Computed values

PBE0-D3(BJ) on r2SCAN+rVV10 geometries predicts that one NO molecule in a-SiBCN (8 at.% H, Si28B24N54C8H10 supercell) (at one cell's bottleneck, in a ring of 8 Si, 3 B and 11 N atoms, centred 1.95 Å from the nearest atom of the undisturbed glass, closest contact O to H 2.00 Å) (remark: not checked against measurements; the glass is a bond-switching model; the search can miss sites where the gas takes an electron or reacts; for the intact gas, which may also react with the glass; counted from a lower form of the glass) has a barrier to diffusion (highest point of the easiest path through the glass, relative to the lowest site) of 1.16 eV.
PBE0-D3(BJ) on r2SCAN+rVV10 geometries gives one H2O molecule in amorphous ZnSnO3 (remark: not checked against measurements; a learned potential made the glass; for the intact gas, which may also react with the glass; may be too low, as a cell with no path isn't counted; in some cells the energy may include a settling of the glass, or a lower site may be missing) a barrier to diffusion (highest point of the easiest path through the glass, relative to the lowest site, median from one cell) of 2.96 eV.
rev-vdW-DF2 on r2SCAN+rVV10 geometries predicts that one Kr atom in glassy LaAlO3 (at one cell's bottleneck, in a ring of 1 Al, 4 La and 5 O atoms, centred 1.32 Å from the nearest atom of the undisturbed glass, closest contact Kr to O 2.73 Å) (remark: not checked against measurements; a learned potential made the glass; bonds of the glass change; a lower path may be missing; counted from a lower form of the glass) has a barrier to diffusion (highest point of the easiest path through the glass, relative to the lowest site) of 3.75 eV.
r2SCAN on r2SCAN+rVV10 geometries gives one Ne atom in glassy Al2SiO5 (at one cell's bottleneck, in a ring of 4 Al, 2 Si and 6 O atoms, centred 1.43 Å from the nearest atom of the undisturbed glass, closest contact Ne to O 2.23 Å) (remark: not checked against measurements; a learned potential made the glass; counted from a lower form of the glass) a barrier to diffusion (highest point of the easiest path through the glass, relative to the lowest site) of 1.85 eV.